| compound | space group | functional | result |
|---|---|---|---|
| LuCl3 (lutetium chloride) | Fm-3m | r2SCAN+rVV10 | net magnetic moment 0.00 μB/atom |
| YCoAl2 | Cmcm | r2SCAN meta-GGA | formation energy -0.49 eV/atom |